Calculated properties

HSE06@PBE run on Ge2Sb4Se3Te5 (Cm), sheet, 1 layer (remark: doubtful) finished: electron affinity = 4.96 eV